First-principles data

Cu3IrY2 (space group #166) by HSE06 -> computed energy gap 0.00 eV